DFT results

amorphous SiO2 with 4.1 OH per nm², reaction O-H* + Ru(tmm)(CO)3 → O-Ru(CO)3(tmm·H)* (Ru(tmm)(CO)3 = tricarbonyl(trimethylenemethane)ruthenium) at a full inhibitor layer of benzotriazole (bound by benzotriazole + OH* → C6H4N3* + H2O; 2.1 per nm²), less one molecule per cell,, 1.45 nm² cell, gas at 10 Pa by transition-state theory on HSE06-D3(BJ)//r2SCAN+rVV10 (remark: not checked against measurements; a lower path may exist; one patch of a glass that a learned potential made; the reference layer relaxed to a lower form; the slab has a lower form; with estimated vibrations) -> Arrhenius activation energy for reaction from the adsorbed state (250 °C) 1.63 eV, common logarithm of the forward reaction rate coefficient (per second, from the adsorbed state) at 250 °C -2.7, log10 of the backward rate constant (s⁻¹) at 250 °C -1.1, log10(r$_{fwd}$ / s⁻¹) per site at 250 °C, reverse reaction neglected -9.6